First-principles data

DFT (r2SCAN) predicts that a neutral N vacancy (next to 1 Al, 3 Sc and 2 Y) in YSc2AlN4 (P2/m) (32-atom cell, from the pure elements) has a formation energy of 3.86 eV.
MACE-MPA-0 (machine-learned potential) gives a neutral O vacancy in tetragonal YOCl (P4/nmm) (24-atom cell, from the pure elements) a formation energy of 6.86 eV.